Calculations on neutral $\mathrm{V_{Al}}$ (next to 9 Al and 3 Cu) in CoCuAl$_3$ in R3m (35-atom simulation cell) with HSE03 yield a density of electronic states g(E) within roughly 0.4 eV on either side of the Fermi level of 0.331 states/eV per atom, a spin polarization ratio near the Fermi energy of -8.84 %, a net spin magnetic moment per cell of 12.91 μ_B and a highest spin moment of any atom of 1.894 μ_B.

With HSE06 hybrid DFT, we obtain for a neutral Pd vacancy in Pt9Pd2Sb in P4/mmm (24-atom cell) a density of electronic states g(E) within roughly 0.4 eV on either side of the Fermi level of 0.757 states/eV per atom.

Calculations on ZrV4W in F-43m with revTPSS yield a density of electronic states g(E) within roughly 0.4 eV on either side of the Fermi level of 1.315 states/eV per atom.

Calculations on neutral $\mathrm{V_{Mg}}$ (site 3 of 3) in Mg$_7$Sb in P$\bar{6}$m2 (48-atom simulation cell) with r2SCAN meta-GGA (remark: doubtful) yield a density of electronic states g(E) within roughly 0.4 eV on either side of the Fermi level of 0.393 states/eV per atom.

Calculations on neutral $\mathrm{V_{Ag}}$ in MgAg$_3$Ga$_3$ in R$\bar{3}$ (28-atom simulation cell) with r2SCAN meta-GGA yield a density of electronic states g(E) within roughly 0.4 eV on either side of the Fermi level of 0.255 states/eV per atom.

Calculations on $\mathrm{Se_{B}}$ (6-fold site) in Ru$_2$B$_3$ in P6$_3$/mmc (substitution level 1/24) with r2SCAN meta-GGA yield a density of electronic states g(E) within roughly 0.4 eV on either side of the Fermi level of 0.289 states/eV per atom.

Calculations on Co$_4$In$_4$Sn$_2$BiSb in Pm with DFT-LDA yield a density of electronic states g(E) within roughly 0.4 eV on either side of the Fermi level of 0.765 states/eV per atom.

Calculations on TaSe$_4$ in P4/mcc with HLE17 yield a density of electronic states g(E) within roughly 0.4 eV on either side of the Fermi level of 0.262 states/eV per atom.

With HSE06 hybrid DFT, we obtain for PuZn2 in Fd-3m a density of electronic states g(E) within roughly 0.4 eV on either side of the Fermi level of 0.979 states/eV per atom, a spin polarization ratio near the Fermi energy of 40.98 % and a highest spin moment of any atom of 5.247 μ_B.

Calculations on AgSn$_5$Sb$_4$ in Fmmm with r2SCAN meta-GGA yield a density of electronic states g(E) within roughly 0.4 eV on either side of the Fermi level of 0.461 states/eV per atom.

Calculations on $\mathrm{Sn_{Co}}$ in B2 cobalt monosilicide (substitution level 1/16) with r2SCAN meta-GGA (remark: doubtful: the cells may differ in a second way, such as a distortion that only some of them made, so their differences needn't come from the stated change) yield a density of electronic states g(E) within roughly 0.4 eV on either side of the Fermi level of 0.369 states/eV per atom, a spin polarization ratio near the Fermi energy of 1.58 %, a net spin magnetic moment per cell of 1.456 μ_B and a highest spin moment of any atom of 0.775 μ_B.

Calculations on CrPt$_4$Ni$_3$ in C2/m with optPBE-vdW yield a density of electronic states g(E) within roughly 0.4 eV on either side of the Fermi level of 1.459 states/eV per atom, a spin polarization ratio near the Fermi energy of 5.30 % and a highest spin moment of any atom of 2.343 μ_B.